First-principles data

interstitial Si near the interface of SiO2 on Si(001) (model 3), 4.2 Å into the amorphous SiO2 from interface 1, bonded to 4 O at charge +2, bonded to 3 O + 1 Si at charge 0
functional: HSE06
remark: one site in one model; the defect moves or rebonds away from this site
net spin moment (charge state +2): 0.00 μB
length of the Si atom's shortest bond, to O (charge state +2): 1.577 Å
intrinsic atomic orbital (IAO) charge of the Si atom (charge state +2): 1.83 e

single N atom on free-standing 1H-MoS2 (monolayer), O_S substitutional defect on the upper face, at its deepest site
functional: HSE06-D3(BJ) on r2SCAN+rVV10 geometries
remark: bonds of the sheet break open
net spin moment: 1 μB
theoretical gap between the filled and empty levels at Γ (in a periodic sheet of 81 atoms): 1.41 eV

carbon interstitial (C_i) in the vicinity of the SiO2–4H-SiC(1-100) interface, 0.6 Å inward from interface 2 in amorphous SiO2, bonded to 1 O + 1 Si at q = +2 and to 3 Si at q = -2
functional: HSE06
remark: one site in one model
net spin moment (charge state 0): 0.00 μB
length of the C atom's shortest bond, to O (charge state 0): 1.209 Å
intrinsic atomic orbital (IAO) charge of the C atom (charge state 0): -0.14 e

one N atom on free-standing monolayer h-BN with a six-atom hole (one ring) whose 6 rim atoms each carry one H, at the transition state for passing through
functional: HSE06-D3(BJ) on r2SCAN+rVV10 geometries
remark: changing places with one of the sheet's atoms may be far easier
net spin moment: 3 μB
theoretical gap between the filled and empty levels at Γ (in a periodic sheet of 72 atoms): 3.19 eV

a Si vacancy near the interface of HfO2/SiO2 on Si0.75Ge0.25(001) strained to Si, 1.6 Å into the Si0.75Ge0.25 from interface 4, the lower (001) face of Si0.75Ge0.25 against SiO2, at a site bonded to 4 Si
functional: HSE06
remark: one site in one model; the defect moves or rebonds away from this site
net spin moment (charge state +2): 0.00 μB
shortest distance across the vacancy, Si-Si (charge state +2): 2.98 Å

oxygen vacancy near the a-ZrO2/a-SiO2 interface, d = 2.7 Å from interface 2 into a-SiO2, local coordination 2 × Si
functional: HSE06
remark: one site in one model
net spin moment (charge state +2): 0.00 μB
shortest distance across the vacancy, Si-Si (charge state +2): 5.46 Å

O_i near the a-HfO2/1L-WS2 interface, 3.7 Å from interface 2 in a-HfO2, bonded to 2 Hf for q = 0 and to 4 Hf for q = -2
functional: HSE06+D3(BJ)
remark: one site in one model; its depth differs with its charge
net spin moment (charge state -2): 0.00 μB
length of the O atom's shortest bond, to Hf (charge state -2): 2.059 Å
intrinsic atomic orbital (IAO) charge of the O atom (charge state -2): -0.81 e

V_O with 2 Y on 2 neighbouring Hf sites near the m-HfO2(001)/a-SiO2 interface, d = 0.7 Å from interface 1 into m-HfO2
functional: HSE06
remark: one site in one model
net spin moment (charge state 0): 0.00 μB